DFT results

CaTi₄Rh₅ (P4/mmm) by isotropic Eliashberg theory in r2SCAN → superconducting critical temperature T_c (isotropic Migdal–Eliashberg, r2SCAN, with any spin–orbit coupling correction) 9.3 K
Sc2InS (R-3m) by isotropic Eliashberg theory in r2SCAN → superconducting critical temperature T_c (isotropic Migdal–Eliashberg, r2SCAN, with any spin–orbit coupling correction) 0.0 K